Calculated properties

Within harmonic transition-state theory on r²SCAN+rVV10//rev-vdW-DF2, the reaction Ir(EtCp)(chd)* + O* → Ir(EtCp)* + cyclo[CH(O)CHCH2CH2CHCH]* on Ir(211) (chd: 1,3-cyclohexadiene) (remark: the same calculation in rev-vdW-DF2 missed its lab check on barriers; the path may rise further; the barrier may be too low, as DFT didn't follow the whole path; a much lower path may exist; only an estimate, as no saddle converged) is found to have a lg(kf/s⁻¹) at 200 °C, site-normalised, unit coverages of -15.9, a lg(kf/s⁻¹) at 300 °C, site-normalised, unit coverages of -10.7, a lg(kf/s⁻¹) at 400 °C, site-normalised, unit coverages of -6.9 and a log10(k_rev/s⁻¹) at 300 °C, per site at unit coverages of -9.6.